Computed values

crystal; space group; theory; result
Fe2Ga; Pnma; DFT-r2SCAN; "states at the Fermi level per eV per atom of its element (Fe 3d) 0.43; states at the Fermi level per eV per atom of its element (Ga 4s) 0.035; states at the Fermi level per eV per atom of its element (Ga 4p) 0.23"
Sr2Pd2Sn3; C2/m; DFT-r2SCAN; "states at the Fermi level per eV per atom of its element (Sr 4d) 0.53; states at the Fermi level per eV per atom of its element (Pd 4d) 0.20; states at the Fermi level per eV per atom of its element (Sn 5s) 0.065; states at the Fermi level per eV per atom of its element (Sn 5p) 0.43"
La4NiSn; P21/m; DFT-r2SCAN; "states at the Fermi level per eV per atom of its element (La 5d) 0.71; states at the Fermi level per eV per atom of its element (La 4f) 0.073; states at the Fermi level per eV per atom of its element (Ni 3d) 0.19; states at the Fermi level per eV per atom of its element (Sn 5s) 0.017; states at the Fermi level per eV per atom of its element (Sn 5p) 0.20"
La2Pt4Ga3Ge; P-4m2; DFT-r2SCAN; "states at the Fermi level per eV per atom of its element (La 5d) 0.65; states at the Fermi level per eV per atom of its element (La 4f) 0.074; states at the Fermi level per eV per atom of its element (Pt 5d) 0.30; states at the Fermi level per eV per atom of its element (Ga 4s) 0.056; states at the Fermi level per eV per atom of its element (Ga 4p) 0.48; states at the Fermi level per eV per atom of its element (Ge 4s) 0.017"
Ba3Cu2Zn; P4/mmm; DFT-r2SCAN; "states at the Fermi level per eV per atom of its element (Ba 5d) 1.22; states at the Fermi level per eV per atom of its element (Cu 3d) 0.077; states at the Fermi level per eV per atom of its element (Zn 3d) 0.007"
Ca4Rh7Bi6; Im-3m; DFT-r2SCAN; "states at the Fermi level per eV per atom of its element (Ca 3d) 0.16; states at the Fermi level per eV per atom of its element (Rh 4d) 0.47; states at the Fermi level per eV per atom of its element (Bi 6s) 0.041; states at the Fermi level per eV per atom of its element (Bi 6p) 0.26"
SrCuZn2; R-3m; DFT-r2SCAN; "states at the Fermi level per eV per atom of its element (Sr 4d) 0.75; states at the Fermi level per eV per atom of its element (Cu 3d) 0.082; states at the Fermi level per eV per atom of its element (Zn 3d) 0.009"
ScTi2Nb; P4/mmm; DFT-r2SCAN; "states at the Fermi level per eV per atom of its element (Sc 3d) 1.32; states at the Fermi level per eV per atom of its element (Ti 3d) 1.61; states at the Fermi level per eV per atom of its element (Nb 4d) 0.58"
AcAuZn; P63/mmc; DFT-r2SCAN; "states at the Fermi level per eV per atom of its element (Ac 6d) 1.16; states at the Fermi level per eV per atom of its element (Ac 5f) 0.20; states at the Fermi level per eV per atom of its element (Au 5d) 0.050; states at the Fermi level per eV per atom of its element (Zn 3d) 0.006"
ordered Sn3AsTe1.5S0.5; C2/m; r2SCAN+rVV10; "states at the Fermi level per eV per atom of its element (Sn 5s) 0.18; states at the Fermi level per eV per atom of its element (Sn 5p) 0.19; states at the Fermi level per eV per atom of its element (As 4s) 0.028; states at the Fermi level per eV per atom of its element (As 4p) 0.55; states at the Fermi level per eV per atom of its element (Te 5s) 0.020; states at the Fermi level per eV per atom of its element (Te 5p) 0.40"
Hf3NbC4; R-3m; DFT-r2SCAN; "states at the Fermi level per eV per atom of its element (Hf 5d) 0.15; states at the Fermi level per eV per atom of its element (Nb 4d) 0.67; states at the Fermi level per eV per atom of its element (C 2p) 0.16"
Zn3Cr4PaO12; Im-3; r2SCAN+U; "states at the Fermi level per eV per atom of its element (Zn 3d) 0.043; states at the Fermi level per eV per atom of its element (Cr 3d) 0.94; states at the Fermi level per eV per atom of its element (Pa 6d) 0.058; states at the Fermi level per eV per atom of its element (Pa 5f) 0.15; states at the Fermi level per eV per atom of its element (O 2p) 0.22"